DFT results

Within DFT-HSE06, a H interstitial defect in brownmillerite barium indium oxide (remark: further charges may be stable) is found to have an ε(+/-) − Ev of 2.13 eV and an Ec − ε(+/-) of 0.05 eV.

A F vacancy in silver(I) fluorosulfate (No. 4) (position 2a, x/a = 0.24, y/b = 0.76, z/c = 0.62) was studied in r2SCAN with HSE06 band edges, where its ε(0/-) − Ev equals 2.03 eV and its Ec − ε(0/-) equals 2.37 eV.

Within DFT-HSE06, a H–C defect pair (H_i–C_Ga) in wurtzite gallium(III) nitride is found to have an ε(2+/0) − Ev of 2.21 eV and an Ec − ε(2+/0) of 0.99 eV.

Within r2SCAN with HSE06 band edges, a substitutional Al impurity at the Ge site in kesterite Ag2ZnGeS4 (No. 82) is found to have an ε(0/-) − Ev of 0.12 eV and an Ec − ε(0/-) of 2.04 eV.

Within r2SCAN with HSE06 band edges, a substitutional Mn impurity at the Mg site in MgBeSe2 (No. 122) (remark: Its formation energy is below zero at every Fermi level, so either the crystal takes up this defect in bulk, or a competing phase that would limit it isn't listed) is found to have an ε(+/0) − Ev of 0.29 eV and an Ec − ε(+/0) of 3.35 eV.

Within DFT-HSE06, a substitutional Sn impurity at the Sb site in CaCuSb (No. 194) is found to have an ε(0/-) − Ev of 0.00 eV and an Ec − ε(0/-) of 0.29 eV.

A substitutional Li impurity at the Sr site in SrCa2BiN (No. 123) was studied in DFT-HSE06, where its ε(0/-) − Ev equals 0.00 eV and its Ec − ε(0/-) equals 0.83 eV.

Within DFT-HSE06, a Hf vacancy in ordered Hf0.5Zr0.5O2 (No. 7) (chemically ordered alloy) (remark: the host may rearrange around v_Hf(-1); v_Hf can rearrange into a lower defect) is found to have an ε(-/2-) − Ev of 1.89 eV and an Ec − ε(-/2-) of 3.70 eV.